Calculated properties

Q: What does r2SCAN+rVV10 give for monoclinic Ca2NiTiO5 in No. 11?
A: The K_0 is 165 GPa.

Q: What does Boltzmann equation in r2SCAN, with S's mass set to 40 give for tetragonal Zn3CoS4 in No. 121 (temperature: 300, mass of: S, mass: 40.0) (remark: without scattering by spins)?
A: The directionally averaged κ_L at 300 K from the r2SCAN phonon BTE with one element's mass altered is 35.84 W/(m K), the r2SCAN Boltzmann-transport lattice thermal conductivity κ_l along the best-conducting direction at 300 K after mass substitution on one element is 36.13 W/(m K), the lowest directional κ_L at 300 K (r2SCAN, phonon BTE, mass of one element altered) is 35.26 W/(m K), the ratio of maximum to minimum directional lattice thermal conductivity at 300 K from the Boltzmann transport equation with r2SCAN and an altered atomic mass for one element is 1.02, the mean phonon thermal conductivity of the isotopically pure crystal at 300 K from the Boltzmann transport equation in r2SCAN, with the mass of one element altered is 38.04 W/(m K) and the κ_ph,a (300 K, r2SCAN BTE, modified mass for one atomic species) is 36.13 W/(m K).